Simulation summary

Task: estimate the PBEsol result for ZrReSn2S8 (space group C2/m, #12).
Answer: density of states within about 0.4 eV of the Fermi level 0.491 states/eV per atom, shear modulus (Hill average) 22.21 GPa, Young's modulus (Hill average) 54.82 GPa, Poisson's ratio (Hill average) 0.234, longitudinal speed of sound in a polycrystal 3.667 km/s and transverse speed of sound in a polycrystal 2.161 km/s

Q: What does WC give for SnAs3 (space group Pmm2, #25)?
A: The density of states within about 0.4 eV of the Fermi level is 0.393 states/eV per atom.

Q: What does HSE06 give for Ir3PtSn8 (space group Pm-3m, #221) (remark: doubtful)?
A: The density of states within about 0.4 eV of the Fermi level is 0.260 states/eV per atom and the energy of mixing from PtSn2 and IrSn2 in the Fm-3m structure is -32.99 meV/atom.

Q: What does r2SCAN give for Zr8LiPdAg2 (space group I4/mmm, #139)?
A: The density of states within about 0.4 eV of the Fermi level is 0.673 states/eV per atom, the highest zone-centre vibration of the computed cell is 407.0 cm⁻¹ and the energy of mixing from Zr4PdAg and Zr4LiAg in the P4/mmm structure is -9.736 meV/atom.

Task: estimate the PBEsol result for Sc3HfTa2P6 (space group C2/m).
Answer: density of states within about 0.4 eV of the Fermi level 0.373 states/eV per atom

Task: estimate the r2SCAN result for rutile vanadium dioxide (space group P42/mnm, #136).
Answer: density of states within about 0.4 eV of the Fermi level 0.463 states/eV per atom, spin polarisation near the Fermi level 99.58 % and largest spin moment on one atom 0.960 μB

Task: estimate the r2SCAN+SOC result for BaAuGe3 (space group I4mm, #107).
Answer: density of states within about 0.4 eV of the Fermi level 0.249 states/eV per atom

Task: estimate the TPSS result for φ-AgIn2.
Answer: density of states within about 0.4 eV of the Fermi level 0.397 states/eV per atom

Q: What does AM05 give for L12 NbRh3?
A: The density of states within about 0.4 eV of the Fermi level is 0.637 states/eV per atom.

Q: What does HSE06 give for CaGa2 (space group P63/mmc, #194)?
A: The density of states within about 0.4 eV of the Fermi level is 0.096 states/eV per atom.

Task: estimate the PBEsol result for In7N3As3Sb (space group Imm2, #44) (uniaxial [001] strain of -0.8%).
Answer: density of states within about 0.4 eV of the Fermi level 0.162 states/eV per atom, energy relative to the unstrained cell 0.140 meV/atom and uniaxial stress, positive in tension -0.284 GPa

Task: estimate the PBEsol result for InAlBSb3 (space group Cm).
Answer: density of states within about 0.4 eV of the Fermi level 0.135 states/eV per atom

Task: estimate the LDA result for AgSn2 (space group I4/mcm).
Answer: density of states within about 0.4 eV of the Fermi level 0.412 states/eV per atom

Q: What does HSE06 give for Ni2PtAg3Bi6 (space group R-3, #148) (-1% (0001) biaxial strain)?
A: The density of states within about 0.4 eV of the Fermi level is 0.298 states/eV per atom, the energy relative to the unstrained cell is 1.562 meV/atom and the mean in-plane stress, positive in tension is -1.170 GPa.

Q: What does HSE06 give for BaCaCu4Si4N2 (space group Cmmm, #65)?
A: The density of states within about 0.4 eV of the Fermi level is 0.244 states/eV per atom and the highest zone-centre vibration of the computed cell is 985.8 cm⁻¹.

Task: estimate the HSE06 result for Hf8Rh2AgAu (space group I4/mmm, #139).
Answer: density of states within about 0.4 eV of the Fermi level 0.446 states/eV per atom

Q: What does LDA give for Ag2C (space group Fm-3m, #225)?
A: The density of states within about 0.4 eV of the Fermi level is 0.544 states/eV per atom.

Q: What does rVV10 give for LaThSe4Cl4 (space group C2)?
A: The density of states within about 0.4 eV of the Fermi level is 0.137 states/eV per atom, the shear modulus (Hill average) is 9.71 GPa, the Young's modulus (Hill average) is 25.60 GPa, the highest zone-centre vibration of the computed cell is 285.0 cm⁻¹ and the Poisson's ratio (Hill average) is 0.318.

Task: estimate the MS1 result for Sc6AlGaN2 (space group Fm-3m, #225).
Answer: density of states within about 0.4 eV of the Fermi level 0.443 states/eV per atom and energy of mixing from Sc3GaN and Sc3AlN in the Pm-3m structure 0.489 meV/atom

Task: estimate the PBEsol result for Ca8Cd3Ag (space group P422, #89) (with the lattice vectors of Ca8Zn3Ag).
Answer: density of states within about 0.4 eV of the Fermi level 0.854 states/eV per atom

Q: What does LDA give for LaRuSi (space group P4/nmm, #129)?
A: The density of states within about 0.4 eV of the Fermi level is 0.688 states/eV per atom.

Q: What does HSEsol give for Ag2CuSnS4 (space group Fmm2, #42)?
A: The density of states within about 0.4 eV of the Fermi level is 0.434 states/eV per atom and the highest zone-centre vibration of the computed cell is 339.1 cm⁻¹.

Q: What does r2SCAN+rVV10 give for CrCo2Al (space group I4/mmm, #139)?
A: The density of states within about 0.4 eV of the Fermi level is 0.756 states/eV per atom, the spin polarisation near the Fermi level is 76.78 % and the largest spin moment on one atom is 1.561 μB.

Task: estimate the rev-vdW-DF2 result for Sn4Ge3Pb3 (space group R3m, #160).
Answer: density of states within about 0.4 eV of the Fermi level 0.191 states/eV per atom